{"compound": "Cu6MgGe", "space_group": "P4/mmm", "method": "PET-OMat-S (machine-learned potential)", "bulk modulus [GPa]": 114}